Simulation summary

crystal & system & functional & remark & out-of-plane IR intensity per cell [km/mol] \\
\hline
α-cristobalite SiO2(101) with 4.9 single silanols per nm² & band of the symmetric Si-C stretch of CH3 bonded to Si (mixed with the symmetric Si-O stretch of O bonded to two Si; one mode per cell) at the reacting site before the step O-SiMe3* + AlMe3 → O-AlMe2* + SiMe4 (earlier: SiMe3(NMe2) binds at O-H and loses NMe2 as HNMe2), 1.6 nm² cell & r2SCAN+rVV10 & not checked against measurements; less sure, as it couples to atoms that were held & 5.8 \\
Si(100)-(2×1):H with one H bonded to each Si of every dimer & band of the antisymmetric Mo-Cl stretch of Cl bonded to Mo (mixed with the motion of the slab's own bonds; 2 modes per cell) at the reacting site after the step Si-H* + MoOCl4 → Si-MoOCl3* + HCl, 1.2 nm² cell & DFT-PBEsol & not checked against measurements; the product may have lower forms; less sure, as it couples to atoms that were held & 2.2 \\